Computed values

formula  symmetry  system  theory  remark  result
Ba2CuAg3O4 (barium copper silver oxide)  C2/m, monoclinic  biaxial ε_∥ = +1.2%, (001) plane  DFT (PBEsol)  -  directionally averaged hole effective mass (harmonic mean) 0.703 m_0; strain-induced change in total energy 1.346 meV per atom; mean in-plane stress σ_∥ (positive = tensile) 1.165 GPa
Mg3Pt2In2 intermetallic  R-3m, rhombohedral  -  r2SCAN+rVV10  -  volume 19.0 Å^3/atom
MnCo4Te6 (manganese cobalt telluride)  R-3, rhombohedral  -3% equibiaxial strain in (0001), other strain components zero  hybrid DFT (HSE06)  not the ground state  computed band gap 0.00 eV
Cu2AlBSe4  Ama2  -  PET-OMat-S (machine-learned potential)  -  frequency of the lowest Γ-point optical mode (negative values denote imaginary frequencies) 44.54 1/cm